rev-vdW-DF2 gives a Sn monomer on the bare TiN(111) surface with Ti termination (remark: the same calculation in r2SCAN+rVV10 missed its lab check on metal adatoms; the program warned about an electronic state) an adatom binding energy relative to the free atom (negative = bound) of -4.423 eV.
HSE06 gives an adatom of Ge on free-standing monolayer 2H-MoTe2 (remark: such sites, shapes and spins missed their lab check) a total magnetic moment (spin only) in charge state +2 of 0.0 Bohr magnetons, a Ge–Te bond length to the nearest neighbor (q = +2) of 2.69 Å, a Ge atom height h relative to the outer atomic plane of the sheet at charge +2 of 1.54 Å, a Bader charge of Ge for the defect in charge state +2 of 0.56 e, a total magnetic moment (spin only) in charge state +1 of 1 Bohr magnetons and a Ge–Te bond length to the nearest neighbor (q = +1) of 2.76 Å.
LC-ωPBE-D3(BJ)/SMD//B3LYP-D4 predicts that the aqueous cleavage of the Sn-O bond of Sn(CH3)2(OH)-OSn(OH)2CH3 (a cluster model of a tin-oxo resist) by acid hydrolysis with H3O⁺ (3 further explicit waters, etchant at 1 mol/L, hydrolysis) (remark: this method missed its lab check; no saddle was found, so a constrained structure stands in for it; includes the metal's uptake of water; the metal may hold too few waters; forms with a further bridge, which can be much lower, were left out) has a G(TS) − ΣG(isolated reactants) for Sn–O bond cleavage at 25 °C of 5.3 kJ mol⁻¹.
r²SCAN gives an O atom (bonded to 4 Zn; 2.44 Å from the defect) at interstitial H (charge +1; as a hydroxyl; nearest metals Zn at 2.4 Å, Zn at 2.4 Å, Zn at 2.5 Å, Zn at 2.6 Å and In at 2.8 Å) in a-In-Zn-O (cation ratio In:Zn = 1:2) (remark: not checked against measurements; a learned potential made the glass; without the cell's charged background, about 0.2 eV higher per unit of positive charge; with the core hole its sign may differ) an initial-state chemical shift of the O 1s binding energy from its mean in the defect-free film of 0.18 eV and an O 1s binding energy shift without final-state effects, relative to the same atom in the absence of the defect of 0.11 eV.
LDA on r2SCAN+rVV10 geometries predicts that a wurtzite-phase Al₀.₈₆Sc₀.₁₄N (0001) layer between two grounded N-terminated NbN (111) contacts (8 cation planes thick, ordered alloy with zigzag chains of the rarer cation, rock-salt NbN strained to fit the film, single domain) (remark: the same calculation in HSE06 missed its lab check; an electrode reconstructed; an interface reacted) has an electron Schottky barrier height with polarization pointing away from the interface of 2.69 eV, an n-type Schottky barrier with polarisation pointing towards the interface of 2.13 eV, a Schottky barrier for holes Φ_Bp (P away from the contact) of 0.39 eV and a hole injection barrier at the electrode to which the polarization points of 0.95 eV.
LAK on r2SCAN geometries gives GaAlAs2 (P-4m2) with Se on 1.56% of the As sites (3.4×10²⁰ cm⁻³) (ordered alloy, periodic array of neutral dopants, at the undoped r2SCAN lattice, no spin-orbit coupling) (remark: the same calculation in HSE06 missed its lab check; the sampled k-points may miss some valleys) a shift of the absorption edge to higher energy in the dopant-free host with the same number of extra electrons in jellium of 0.182 eV, a Drude effective mass of the pure host with as many conduction electrons on a homogeneous positive background of 0.311 m0 and a bare free-carrier plasmon energy of the impurity-free host with the same number of added electrons in jellium of 1.23 eV.
r²SCAN gives gallium incorporated on the titanium sublattice neighboring the hydrogen interstitial in rutile (titanium dioxide) (charge 0, C1 symmetry, atom: the defect's H, with 1 O and 1 Ti as neighbours) (remark: the perfect host has unstable modes in r2SCAN) a largest principal self-force constant with all other atoms frozen of 43.8 eV/Å², a middle eigenvalue of the on-site force-constant matrix with all other atoms held fixed of 4.03 eV/Å², an on-site force constant along the softest direction (all other atoms fixed) of 2.11 eV/Å² and a H − D isotopic difference in harmonic zero-point vibrational energy (ZPVE) of 92 meV.
HISS predicts that C on O's site in HfO2 in Pca21 (on the O site with 4 Hf neighbours at a mean 2.18 Å, net spin 0 μB at charge +2 and 1 μB at charge +1, in a metastable form at charge +1) (remark: it has rearranged away from the named sites; such values missed their lab check) has an E_em^vert (e⁻ capture, initial q = +2) of 0.55 eV, an optical ionization energy (vertical) for electron detrapping from charge +1 of 3.06 eV, a vertical transition energy for radiative hole capture, initial charge state +1 of 3.91 eV and a vertical optical transition energy for hole ionization at q = +2 of 6.42 eV.
r2SCAN+rVV10 on r2SCAN geometries predicts that a single Co interstitial in amorphous SiOₓ, x = 1.5 (charge +1, Fermi level at mid-gap, mean over cells' lowest sites) (remark: not checked against measurements; the glass is a bond-switching model) has an E_sol vs. bulk Co of 2.67 eV and an E_sol (ref. free Co atom) of -2.22 eV.
r²SCAN predicts that an O atom (bonded to 2 In and 1 Ga; 1.92 Å from the defect) at an O vacancy (charge +2; the missing O was bonded to 3 In and 1 Ga; nearest metals Ga at 2.0 Å, In at 2.3 Å, In at 2.4 Å, In at 2.9 Å and In at 3.5 Å) in amorphous 10:1:1 indium-gallium-zinc oxide (remark: not checked against measurements; a learned potential made the glass; includes a lasting rearrangement of the glass; without the cell's charged background, about 0.2 eV higher per unit of positive charge; with the core hole its sign may differ) has an initial-state chemical shift of the O 1s binding energy from its mean in the defect-free film of -0.08 eV and an O 1s binding energy shift without final-state effects, relative to the same atom in the absence of the defect of -0.37 eV.
r2SCAN+rVV10 predicts that the reaction O-H* + SiF4 → O-SiF3* + HF (first ligand exchange) on α-cristobalite SiO2(101) with 4.9 single silanols per nm² (1.63 nm² cell) (remark: charges from the smooth valence density) has a transition-state Bader charge of the reacting silicon atom of 3.30 e and a transition-state Bader charge of the reacting fluorine atom of -0.82 e.
PBEsol ΔSCF on HSE06 geometries gives an O atom (bonded to 2 Ge at 1.74 to 1.77 Å with an angle of 128°; 3.2 Å from the defect's centre; 0.6 Å into the amorphous GeO2 from the interface) at a Ge dangling bond (backed by three Ge) with added F (charge 0; 0.7 Å into the Ge from the interface) in a stack of nitrided GeO2 on Ge(001) (remark: atoms' shifts narrowly missed their lab check; one small model of the interface) an O 1s BE shift vs. the same atom without the defect of -0.14 eV, a contribution of initial-state effects to the oxygen 1s XPS shift compared with the same atom without the defect of -0.24 eV and a core-hole screening contribution to the O 1s shift with respect to the same atom in the absence of the defect of 0.10 eV.
PBEsol on r2SCAN geometries predicts that vacancy-assisted germanium migration in TiRu in Pm3̄m, no. 221 (on Ru's site, paired with a vacancy of Ru, rich limits set by the pure elements or spontaneous vacancies, ignoring other compounds) (remark: the same calculation in r2SCAN missed its lab check; an upper bound; diffusion in real samples may be far faster) has an activation energy for diffusion including vacancy formation in the ruthenium-rich limit of 6.72 eV and an activation energy for diffusion including vacancy formation in the titanium-rich limit of 5.21 eV.
HSE06 predicts that Ga on Hf's site next to Sc on Hf's site in HfZrO4 in Pc (polar orthorhombic phase, Hf and Zr in alternate (001) planes, charge -1, spin 1/2, about C1 symmetry, nucleus: Sc with 7 O at 2.05 to 2.41 Å, part of the defect, 2.41 Å from the atom with the most spin) (remark: this charge is never the stable one) has an atomic spin population (Voronoi partitioning) of -0.007 electrons, a PAW-sphere s spin population of the atom of -0.001 electrons, a p contribution to the site's PAW-sphere spin magnetisation of -0.001 electrons and a N_d↑ − N_d↓ in the atom's PAW sphere of -0.006 electrons.
LAK on r2SCAN geometries predicts that a Ga atom (bonded to 5 O; 2.59 Å from the defect) at an O vacancy holding two H (charge +2; as one H on metal and a hydroxyl; the missing O was bonded to 3 Ga and 1 Zn; nearest metals Ga at 1.8 Å, Ga at 2.0 Å, Ga at 2.4 Å, Zn at 2.7 Å and Ga at 3.5 Å) in amorphous 1:4:1 indium-gallium-zinc oxide (remark: such values missed their lab check; a learned potential made the glass; the sign means little, as η is near 1) has a nuclear quadrupole coupling constant C_Q of ⁷¹Ga of -13.9 MHz.
r2SCAN+rVV10 on rev-vdW-DF2 geometries predicts that an ordered monolayer of the carboxylic acid C9H18O2 (R-COOH → RCOO* + H*, R = octyl, H* on a surface anion) on bare hexagonal La2O3(0001) (3.74 molecules per nm², 2 per cell) (remark: this kind of calculation missed its lab check; such changes were mostly too negative; includes a rearrangement of the surface) has a work function shift ΔΦ on coating (vacuum-level step, excluding band bending) of -0.92 eV.
r2SCAN-D4/SMD//B3LYP-D4 predicts that the breaking of the Si-N bond by HF₂⁻(aq) in SiN_x modeled as the cluster SiF₃-N(SiH₃)₂ (4 further explicit waters, etchant at 1 mol/L, associative path) (remark: this method missed its lab check) has a ΔG(INT3, adduct) vs. separated reactants at 25 °C of -63.3 kJ mol⁻¹, a ΔG‡ of TS4 (Si–N bond scission) measured from the separated reactants at 25 °C of -59.0 kJ mol⁻¹ and a ΔG_PC relative to isolated reactants (T = 25 °C) of -81.9 kJ mol⁻¹.
r²SCAN predicts that a Zn atom (neighbours O at 1.91, 1.94, 2.16 and 2.26 Å; nearest metal Zn at 2.87 Å; 1.75 Å from the defect) at an O vacancy (charge +2; the missing O was bonded to 3 In and 1 Zn; nearest metals Zn at 1.8 Å, In at 2.5 Å, In at 2.7 Å, In at 2.7 Å and Zn at 3.0 Å) in amorphous In-Zn oxide (In:Zn = 1:1) (remark: not checked against measurements; a learned potential made the glass; includes a lasting rearrangement of the glass; without the cell's charged background, about 0.2 eV higher per unit of positive charge; with the core hole its sign may differ) has an initial-state chemical shift of the Zn 1s binding energy from its mean in the defect-free film of 1.22 eV and a Zn 1s binding energy shift without final-state effects, relative to the same atom in the absence of the defect of 1.02 eV.
r2SCAN+rVV10 predicts that the reaction O-H* + ZrCp(NMe2)3 → O-Zr(C5H5)(NMe2)2* + HNMe2 (first ligand exchange) on a-InGaZnO₄ surface with an areal OH density of 6.9 × 10¹⁴ cm⁻² (1.16 nm² cell) (remark: one patch of a glass that a learned potential made) has a length of the newly formed Zr–O bond in the product of 1.88 Å.
LAK ΔSCF on r2SCAN geometries gives an In atom (neighbours O at 2.05, 2.12, 2.14, 2.27 and 2.45 Å; H at 1.87 Å; nearest metal Zn at 3.25 Å; 1.87 Å from the defect) at an O vacancy holding two H (charge +2; as one H on metal and a hydroxyl; the missing O was bonded to 4 In; nearest metals In at 1.9 Å, In at 2.0 Å, In at 2.4 Å, In at 2.6 Å and In at 3.3 Å) in a-In-Zn-O (cation ratio In:Zn = 2:1) (remark: not checked against measurements; a learned potential made the glass; includes a lasting rearrangement of the glass; without the cell's charged background, about 0.2 eV higher per unit of positive charge) an indium 3d core-level binding energy minus its mean value in the film without defects of -0.36 eV.
HSE06 predicts that hafnium incorporated on the gallium sublattice neighboring a native oxygen interstitial in beta-gallium oxide in C2/m, no. 12 (charge 0, spin 1/2, on the Ga site with 6 O at a mean 2.00 Å, about C1 symmetry, nucleus: O with 3 Ga at 1.81 to 1.96 Å, 4.41 Å from the atom with the most spin) (remark: this charge is never the stable one) has a ¹⁷O A_iso of -13.6 MHz, an anisotropic part b of the ¹⁷O hyperfine interaction (A∥ = a_iso + 2b) of -4.33 MHz, a quadrupolar coupling constant χ of oxygen-17 of 6.50 MHz, an asymmetry parameter η of 0.19, an atomic spin population (Voronoi partitioning) of 0.024 electrons and a PAW-sphere s spin population of the atom of 0.002 electrons.
ωB97X-D3(BJ) predicts that the precursor complex for the gas-phase PtCl₂(CO)₂ + GeH₂ → Pt(GeH₂Cl)Cl(CO)₂ insertion (singlet) has an interatomic distance R(Pt-Cl) for the bond cleaved during the reaction of 2.33 Å, a Mayer bond index of the Pt-Cl bond that the reaction cleaves of 0.62, a d(Pt–Ge) for the bond formed by the reaction of 3.22 Å, a Pt–Ge Mayer BO (bond made in the reaction) of 0.13, a d(Ge–Cl) for the bond formed by the reaction of 2.52 Å and a Ge–Cl Mayer BO (bond made in the reaction) of 0.43.
r2SCAN+rVV10 gives an In atom (in C2H6InO3; bonded to 2 C, and to 2 O of the surface) of the adsorbed product of the step O-InMe2* + O3 → O-InMe(CH2-OOOH)* (earlier: InMe3 binds at O-H and loses Me as CH4) on hydroxylated bixbyite In2O3(111), with 3.4 bridging OH per nm² (coverage 0.56 per nm²) (remark: the product may have lower forms) a min. In-C bond distance of 2.16 Å, a largest bonded In–C distance of 2.20 Å, a shortest In–O_surf bond distance of 2.12 Å, a length of the longest bond from indium to surface oxygen of 2.16 Å and a perpendicular height above the outermost heavy atom of the adsorbate-free substrate of 1.6 Å.
LDA gives a bilayer of α-In2Se3-type In2S3 (fourfold side up) on α-In2Se3-type In2S3 (fourfold side down) in AbBcA BaCcB stacking (at -2% biaxial strain, sites lettered from the bottom, anions in capitals) (remark: not checked against measurements; a layer's own planes slip at some shifts, so it may keep its form only by symmetry) an absolute VBM position (referenced to the vacuum above) of -5.429 eV and a CBM vs. vacuum (top surface) of -4.431 eV.